Task: estimate the PBEsol ΔSCF on HSE06 geometries result for an added Al atom (bonded to 3 C at 1.91 to 1.92 Å; 3.5 Å into the 4H-SiC from the interface at the Si face (0001) of 4H-SiC) at Al on Si's site with added H (charge 0; 1.5 Å into the 4H-SiC from the interface at the Si face (0001) of 4H-SiC) in a stack of nitrided SiO2/4H-SiC (polar faces) (remark: atoms' shifts narrowly missed their lab check; one small model of the interface).
Answer: core-level Al 2p binding energy (from the valence band maximum of 4H-SiC, calibrated to one measured line) 72.66 eV

Task: estimate the LAK ΔSCF on r2SCAN geometries result for an added Al atom (bonded to 1 O at 1.93 Å and 8 Mo at 2.71 to 3.14 Å; in the electrode's outer plane) at Al on Mo's site (in the electrode's outer plane) in a stack of m-HfO2(010) between Mo(110) electrodes (remark: atoms' shifts narrowly missed their lab check; one small model of the interface; the oxide's binding energies are probably too high).
Answer: core-level Al 2p binding energy (from the Fermi level, calibrated to one measured line) 72.88 eV

Q: What does HSE06 ΔSCF give for an added Al atom (bonded to 5 O at 1.80 to 1.94 Å; 1.2 Å into the amorphous InGa3Zn2O8 from the interface) at Al on Ga's site with added H (charge +1; 1.4 Å into the amorphous InGa3Zn2O8 from the interface) in a stack of amorphous HfO2 on amorphous InGa3Zn2O8 (remark: atoms' shifts narrowly missed their lab check; one small model of the interface)?
A: The core-level Al 2p binding energy (from the valence band maximum of amorphous InGa3Zn2O8, calibrated to one measured line) is 71.84 eV.

Q: What does PBEsol ΔSCF on r2SCAN geometries give for an Al atom (bonded to 6 O at 1.76 to 2.17 Å; bonded to the added O; 3.6 Å into the amorphous Al2O3 from the electrode's outer plane) at interstitial O (1.4 Å outside the electrode's outer plane) in a stack of amorphous Al2O3 sandwiched between W(110) electrodes with 6.2 additional O atoms/nm² (remark: atoms' shifts narrowly missed their lab check; one small model of the interface; the stack has a lower, rebuilt form; the oxide's binding energies are probably too high)?
A: The core-level Al 2p binding energy (from the Fermi level, calibrated to one measured line) is 75.20 eV.